When Mg₄AsCl₅ (C2/m, #12) is calculated with hybrid DFT (HSE06), the calculated band gap is 2.28 eV.
When AgCuI₂ (I-42d, #122) is calculated with hybrid DFT (HSE06), the calculated band gap is 2.43 eV.
We ran hybrid DFT (HSE06) on RbPbBr₃ (Cmcm, #63) and found that its calculated band gap is 3.56 eV.
We ran DD-r2SCANH with spin-orbit coupling on Hf2N2IBr (P21/m) and found that its calculated band gap is 2.50 eV.
We ran hybrid DFT (HSE06) on spinel CdSc₂Se₄ and found that its calculated band gap is 1.36 eV.
We ran DFT (r2SCAN) on filled skutterudite NdPt₄Ge₁₂ (remark: 4f levels left out) and found that its calculated band gap is 0.00 eV.